dielectric-dependent range-separated hybrid r²SCAN run on single-atom Se adsorbate on free-standing puckered GeSe monolayer (remark: depends on the cell's size; an unsure charge correction; a charge is only barely stable; such values missed their lab check) finished: (2+/+) CTL above the VBM = -0.28 eV, (2+/+) CTL below the CBM = 2.94 eV, CTL (+2/+1) w.r.t. vacuum = -5.80 eV
transition-state theory on r²SCAN+rVV10 run on clean TiN(100), reaction Hf(NMe2)4 → C8H23HfN4* + H* (by C-H scission, on the surface's metal atoms; Hf(NMe2)4 = tetrakis(dimethylamido)hafnium) at a full inhibitor layer of butylphosphonic acid (bound by BuPO3H2 → PC4H10O3* + ½ H2; 5.6 per nm²), lateral cell area 1.78 nm², under 10 Pa of gas (remark: not checked against measurements; a surface atom is drawn up, over an unknown barrier; from a constrained structure, not a true saddle; its electronic state is in doubt; with estimated vibrations) finished: log10 of the prefactor of the reaction from the adsorbed state in s⁻¹ at 250 °C = 7.8, log10 of the forward rate constant from the adsorbed state (s⁻¹) at 250 °C = -81.0
r²SCAN run on wurtzite aluminium nitride (space group P63mc, No. 186), interstitial Si (remark: the guest may have taken a host atom's site) finished: nearest-neighbour distance dNN of Si (neighbour: N), charge +4 = 1.69 angstrom
r²SCAN run on Si DB with Si_2O backbonding near the HfO2/Si(001) interface, 0.4 Å into the Si from interface 1, the upper (001) face of Si against HfO2, total charge +1, reaction: among the atoms of Si-H + H in a bond of the channel, a step that breaks Si-H, Si-O and Si-H and forms Si-Si, Si-H, O-H and Hf-O (remark: one path at one site in one model; not checked against measurements) finished: reaction energy = 0.88 eV